Computed values

When the (110) face of tetragonal NiK2O2 in I4/mmm, #139 (8.3 Å thick film) is calculated with DFT (r2SCAN), the electron affinity is 2.53 eV.